Q: What does HSE06 hybrid DFT give for half-Heusler PdZrGe?
A: The computed band gap is 0.87 eV.

Q: What does G0W0 with spin-orbit coupling give for tetragonal AlGaCdTe4 [I-4]?
A: The computed band gap is 2.13 eV.

Q: What does HSE06 hybrid DFT give for tetragonal zircon VBiO4 [I4_1/amd]?
A: The computed band gap is 3.87 eV.

Q: What does HSE06 hybrid DFT give for rhombohedral BiLa3O6 [R-3]?
A: The computed band gap is 3.87 eV.

Task: estimate the HSE06 hybrid DFT result for Na2B2Se7 [C2/c].
Answer: computed band gap 2.48 eV

Task: estimate the HSE06 hybrid DFT result for ilmenite NbLiO3.
Answer: computed band gap 5.50 eV
When NbLiO3 (phase not stated) is measured, the band gap is 4.19 eV (6 K, indirect, optical absorption).

Task: estimate the HSE06 hybrid DFT result for tetragonal SnF4 [I4/mmm].
Answer: computed band gap 5.67 eV

Q: What does r2SCAN meta-GGA give for L21 AlNbCo2?
A: The computed band gap is 0.00 eV.